Randomly located aluminum vacancy defects (V_Al) in Ni2Al3 [P-3m1] (defect-to-lattice-site ratio 6.0:100, corresponding to 10% of the aluminum positions) was studied in DFT-PBEsol, where its typical nearest-neighbour Ni–Ni separation equals 2.63 Å, its typical distance d(Ni–Al) to the closest Al atom equals 2.39 Å and its typical nearest-neighbour Al–Al separation equals 2.72 Å.
Within DFT-PBEsol, randomly located silicon vacancy defects (V_Si) in NiSi2 (nickel disilicide) [Fm-3m] (defect-to-lattice-site ratio 5.8:100, corresponding to 9% of the silicon positions) is found to have a typical nearest-neighbour Ni–Ni separation of 3.72 Å, a typical distance d(Ni–Si) to the closest Si atom of 2.28 Å and a typical nearest-neighbour Si–Si separation of 2.65 Å.
Randomly located nickel vacancy defects (V_Ni) in NiAl (nickel monoaluminide) [Pm-3m] (defect-to-lattice-site ratio 2.8:100, corresponding to 6% of the nickel positions) was studied in DFT-PBEsol, where its typical nearest-neighbour Ni–Ni separation equals 2.82 Å, its typical distance d(Ni–Al) to the closest Al atom equals 2.46 Å and its typical nearest-neighbour Al–Al separation equals 2.83 Å.
Within DFT-PBEsol, randomly located nickel vacancy defects (V_Ni) in NiSi (nickel monosilicide) [Pnma] (defect-to-lattice-site ratio 12.0:100, corresponding to 24% of the nickel positions) (remark: a cell changed shape, which a film might not allow) is found to have a typical nearest-neighbour Ni–Ni separation of 2.59 Å, a typical distance d(Ni–Si) to the closest Si atom of 2.26 Å and a typical nearest-neighbour Si–Si separation of 2.56 Å.